Computed values

With ωB97M-V/SMD//B3LYP-D4, we obtain for Si–N bond cleavage by aqueous H2F3⁻ in the silicon nitride cluster model SiH(OH)2-NHSiH3 (3 further explicit waters, etchant at 1 mol/L, associative path) (remark: this method missed its lab check; the change with temperature is unreliable; ωB97M-V's Si-N barriers are far below those from measured etch rates) a Gibbs energy barrier at 80 °C (largest rise from the reactants or any minimum reached first) of 57.8 kJ/mol and a log10 of the Eyring rate per bond in s⁻¹ (80 °C, 1 mol/L of etchant) of 4.3.
With ωB97M-V/SMD//B3LYP-D4, we obtain for the wet-etch step in which aqueous OH⁻ breaks the Si-N bond of the SiCN cluster model Si(OH)3-N(CH3)SiH3 (3 further explicit waters, etchant at 1 mol/L, associative path) (remark: this method missed its lab check; the change with temperature is unreliable; ωB97M-V's Si-N barriers are far below those from measured etch rates) a Gibbs energy barrier at 80 °C (largest rise from the reactants or any minimum reached first) of 59.6 kJ/mol and a log10 of the Eyring rate per bond in s⁻¹ (80 °C, 1 mol/L of etchant) of 4.0.
With ωB97M-V/SMD//B3LYP-D4, we obtain for the splitting of the Sn–N bond of Sn(OH)3-NHSn(OH)3 (a molecular model of the oxidised surface of tin nitride) on reaction with H3PO4 in water (3 further explicit waters, etchant at 1 mol/L, a path on which the metal first binds the new group) (remark: this method missed its lab check; the change with temperature is unreliable; rough, as its top isn't a saddle; the metal has fewer neighbors than in many solids, so may react far more easily than its film; the metal may hold too few waters; ωB97M-V's barriers on metals are below measured ones; forms with a further bridge, which can be much lower, were left out) a Gibbs energy barrier at 80 °C (largest rise from the reactants or any minimum reached first) of 71.2 kJ/mol, a log10 of the Eyring rate per bond in s⁻¹ (80 °C, 1 mol/L of etchant) of 2.3, a Gibbs energy barrier at 160 °C (largest rise from the reactants or any minimum reached first) of 71.9 kJ/mol and a log10 of the Eyring rate per bond in s⁻¹ (160 °C, 1 mol/L of etchant) of 4.3.
Calculations on aqueous-phase oxidation by peroxyacetic acid of the Si-Si bond in silicon modeled as a SiF3-SiH(SiH3)2 cluster (3 further explicit waters, etchant at 1 mol/L, multistep oxidation) with ωB97M-V/SMD//B3LYP-D4 (remark: this method missed its lab check; the change with temperature is unreliable) yield a Gibbs energy barrier at 80 °C (largest rise from the reactants or any minimum reached first) of 60.3 kJ/mol and a log10 of the Eyring rate per bond in s⁻¹ (80 °C, 1 mol/L of etchant) of 4.0.
With ωB97M-V/SMD//B3LYP-D4, we obtain for the Ge–Cl bond-breaking reaction of Ge(OH)3-Cl with HCl in water (3 further explicit waters, etchant at 1 mol/L, its parts already together, associative path) (remark: this method missed its lab check; the change with temperature is unreliable) a Gibbs energy barrier at 80 °C (largest rise from the reactants or any minimum reached first) of 35.1 kJ/mol and a log10 of the Eyring rate per bond in s⁻¹ (80 °C, 1 mol/L of preassociated etchant) of 7.7.
With ωB97M-V/SMD//B3LYP-D4, we obtain for the wet-etch reaction in which aqueous HF2⁻ breaks the Ge-Ge bond of germanium modeled as a GeH2(GeH3)-GeH3 cluster (6 further explicit waters, etchant at 1 mol/L, direct path with no adduct) (remark: this method missed its lab check; the change with temperature is unreliable; rough, as its top isn't a saddle; ωB97M-V's barriers for Ge and SiGe are far above those from measured etch rates) a Gibbs energy barrier at 80 °C (largest rise from the reactants or any minimum reached first) of 162.8 kJ/mol and a log10 of the Eyring rate per bond in s⁻¹ (80 °C, 1 mol/L of etchant) of -11.2.
With ωB97M-V/SMD//B3LYP-D4, we obtain for Si-H oxidation in Si(SiH3)(OH)2-H by ethaneperoxoic acid with HF in water (Si cluster model) (3 further explicit waters, etchant at 1 mol/L, its parts already together, multistep oxidation) (remark: this method missed its lab check; the change with temperature is unreliable) a Gibbs energy barrier at 80 °C (largest rise from the reactants or any minimum reached first) of 113.7 kJ/mol and a log10 of the Eyring rate per bond in s⁻¹ (80 °C, 1 mol/L of preassociated etchant) of -4.0.
With ωB97M-V/SMD//B3LYP-D4, we obtain for the aqueous cleavage of the Si-O bond of Si(OSiH3)2(SiH3)-OSiH3 (a cluster model of silicon's native oxide) by H3PO4 (3 further explicit waters, etchant at 1 mol/L, associative path) (remark: this method missed its lab check; the change with temperature is unreliable) a Gibbs energy barrier at 80 °C (largest rise from the reactants or any minimum reached first) of 90.1 kJ/mol, a log10 of the Eyring rate per bond in s⁻¹ (80 °C, 1 mol/L of etchant) of -0.5, a Gibbs energy barrier at 160 °C (largest rise from the reactants or any minimum reached first) of 109.5 kJ/mol and a log10 of the Eyring rate per bond in s⁻¹ (160 °C, 1 mol/L of etchant) of -0.2.